Calculated properties

Compound  Case  Functional  Remark  net Rh deposition per ALD cycle at 100 °C [atoms/nm²]
thermal ALD of Rh on Rh(111) from RhCp(CO)2, then N2H4  doses: 10 Pa for 2 s then 100 Pa for 10 s, with 5 s purges  a mean-field microkinetic model on optB88-vdW//rev-vdW-DF2 (worse than guessing on published processes)  this model missed its lab check; the model has no sink for the precursor's carbon, so any that stays limits growth; no growth of Rh, with solid C favoured; that may be false, as this functional puts deposition too far uphill  0.00